Within r2SCAN+rVV10, wurtzite GaN with Zn on 8.33% of the cation sites and Ge on 8.33% of the cation sites (stress-free, one quasi-random Ga40Zn4Ge4N48 cell) is found to have a mean Born effective charge of N (perpendicular to c) of -2.63 e and a mean Born effective charge of N (along c) of -2.76 e.